Computed values

According to DFT (PBEsol), Y$_3$CTe (Cmcm) has a V/N of 22.6 Å^3/atom. According to r2SCAN meta-GGA, Y substituting for Cd in ilmenite CdSnO3 (R-3) (1 in 8) has a computed largest energy gap near the Fermi level of 1.869 eV and a computed highest occupied to lowest unoccupied eigenvalue gap of 0.000 eV. As measured, undoped CdSnO3 (ilmenite, R-3) has a band gap of 3.07 eV. At the DFT (PBEsol) level, Ge substituting for Al (5-fold site) in BaZnAl3 (I4mm) (1 in 15) shows a ΔE$_{sub}$ of -0.61 eV. At the DFT (PBEsol) level, a (110)-oriented surface of SrAg$_3$Ga$_2$ (C2/m) (film thickness 12.4 Å) shows a computed energy gap of 0.00 eV. According to r2SCAN meta-GGA, a neutral Rb-site vacancy in Rb$_2$Zn$_2$OS$_2$ (C2/m) (cell size N$_{atoms}$ = 28) has a computed largest energy gap near the Fermi level of 3.027 eV and a computed highest occupied to lowest unoccupied eigenvalue gap of 0.000 eV. According to HSE06+D3(BJ), Zr2TaSnSe8 (Pm) (remark: doubtful: it includes the strain energy of another functional's geometry) has a ΔH$_f$ of -1.05 eV/atom. At the r2SCAN meta-GGA level, a Bi substitutional on Ge (next to 4 Ge, 1 Nb, 5 Si and 4 Ti) in Ti$_3$NbGe$_5$Si$_3$ (P2) (1 of 15 replaced) shows a cell length a of 4.980 Å, a cell length b of 8.579 Å, a c-axis lattice parameter of 5.035 Å, an average nearest-neighbor distance at the 14-coordinate dopant site of 2.984 Å and a volume change per atom of 2.312 %. According to PET-OMat-S (machine-learned potential), TaNb$_3$As$_4$Se$_4$ (C2) has a θ$_D$^el of 322.9 K. According to HISS, a (100)-oriented surface of Pt$_4$Cu$_5$ (I4/mmm) (film thickness 15.8 Å) has a computed energy gap of 0.00 eV. At the PET-MAD-S 1.6 (machine-learned potential) level, InGa$_4$AlAs$_5$N (P3) shows a ΔH$_f$ of -0.39 eV/atom. According to HSE06 hybrid DFT, a Ta substitutional on Zr (site 1 of 2) in ScHfZr$_6$ (P$\bar{6}$m2) (1 of 18 replaced) has a ΔE$_{sub}$ of 0.57 eV. At the r2SCAN meta-GGA level, a neutral Si-on-Sn antisite (site 1 of 3) in Sn$_3$Ge$_9$Si$_2$ (P1) (cell size N$_{atoms}$ = 28) shows an average outward displacement of the defect's nearest neighbors of -0.174 Å and a maximum displacement of a host atom from its unrelaxed position of 0.192 Å. According to r2SCAN meta-GGA, a P substitutional on N in Ca$_4$Sn$_2$N (I4$_1$/amd) (1 of 4 replaced) has a DOS near E$_F$ (about ±0.4 eV) of 0.460 states/eV per atom. At the DFT (PBEsol) level, a (110)-oriented surface of TiMnIrGe (F$\bar{4}$3m) (film thickness 4.2 Å) (remark: doubtful) shows a specific surface energy of 2.02 J m⁻². According to PET-MAD-S 1.6 (machine-learned potential), a (101)-oriented surface of Mg$_5$LaAg$_4$ (P4/mmm) (film thickness 9.7 Å) has a specific surface energy of 1.01 J m⁻². According to r2SCAN meta-GGA, the neutral O interstitial in Ta$_3$Bi$_2$S$_6$ (P6$_3$/mcm) (44-atom simulation cell, with respect to the elemental phases) (remark: doubtful) has a defect formation energy of -1.27 eV. At the HSE06 hybrid DFT level, Ti substituting for Nb in NbRu2Ni (P4/mmm) (1 in 8) shows a DOS near E$_F$ (about ±0.4 eV) of 0.587 states/eV per atom. According to MACE-MPA-0 (machine-learned potential), a neutral Ni-on-Fe antisite (site 2 of 3) in Fe$_7$Ni (I4/mmm) (Fe-rich limit, 32-atom supercell) has a defect formation energy of -0.10 eV. At the r2SCAN+rVV10 level, Si$_4$C (Imm2) shows a DOS near E$_F$ (about ±0.4 eV) of 0.057 states/eV per atom. According to PET-OMat-S+D3(BJ) (machine-learned potential), Na$_3$LiC$_4$N$_4$ (Pm) (remark: doubtful: it relaxed to a cell whose proportions differ from the given one's by over 8%) has a ΔH$_f$ of -0.24 eV/atom. At the r2SCAN meta-GGA level, a neutral Mg vacancy (site 1 of 3) in Mg3Cd3S4Te2 (Pm) (24-atom cell) shows an average outward displacement of the defect's nearest neighbors of -0.033 Å and a maximum displacement of a host atom from its unrelaxed position of 0.456 Å. At the rev-vdW-DF2 level, a neutral Ta-site vacancy (site 1 of 2) in Ta$_3$V$_2$N$_5$ (P$\bar{6}$m2) (cell size N$_{atoms}$ = 40) shows a DOS near E$_F$ (about ±0.4 eV) of 0.225 states/eV per atom. At the DFT (PBEsol) level, a Bi substitutional on Sn (site 1 of 3) in LaPtSn$_2$ (P2$_1$/m) (1 of 16 replaced) shows a ΔE$_{sub}$ of 0.48 eV. According to r2SCAN meta-GGA, CaZn (P6$_3$/mmc) has a DOS near E$_F$ (about ±0.4 eV) of 0.718 states/eV per atom. At the MS0 level, CaRh2GeP (I4mm) (remark: doubtful: it includes the strain energy of another functional's geometry) shows a ΔH$_f$ of -0.92 eV/atom. According to r2SCAN meta-GGA, a (10$\bar{1}$0)-oriented surface of W$_2$Co$_3$Ni$_3$ (R32) (film thickness 7.7 Å) (remark: doubtful) has an E$_{vac}$ − E$_F$ of 4.71 eV. At the DFT-LDA level, a 2D sheet of MnGeSe$_4$ (P2/m) (2L) shows a DOS near E$_F$ (about ±0.2 eV) of 0.344 states/eV per atom, a spin polarization near the Fermi level of -19.01 % and a maximum spin magnetic moment on a single atom of 2.668 μB. At the HISS level, a neutral Mg-on-Sn antisite in MgAu$_2$Sn (P4/mmm) (cell size N$_{atoms}$ = 32) shows a DOS near E$_F$ (about ±0.4 eV) of 0.267 states/eV per atom. According to PET-OMat-S (machine-learned potential), BaCu$_2$Al (C2/m) has a V/N of 23.1 Å^3/atom. According to PET-OMat-S (machine-learned potential), a (101)-oriented surface of Mg$_2$NbPd$_3$ (P4/mmm) (film thickness 5.6 Å) has a specific surface energy of 1.48 J m⁻². At the r2SCAN meta-GGA level, Mn$_3$Co (Fm$\bar{3}$m) (remark: doubtful) shows a DOS near E$_F$ (about ±0.4 eV) of 0.739 states/eV per atom, a spin polarization near the Fermi level of 36.47 % and a maximum spin magnetic moment on a single atom of 3.225 μB. According to r2SCAN meta-GGA, Sc$_6$GeSe$_2$S$_3$ (C2/m) has a ΔH$_f$ of -1.88 eV/atom.